Calculated properties

DD-RSH-CAM run on antimonselite (Sb2Se3), palladium in an interstitial position finished: nearest-neighbor Pd-Sb distance (charge state +4) = 2.55 Å, nearest-neighbor Pd-Se distance (charge state +2) = 2.49 Å, nearest-neighbor Pd-Se distance (charge state 0) = 2.45 Å, nearest-neighbor Pd-Se distance (charge state -2) = 2.57 Å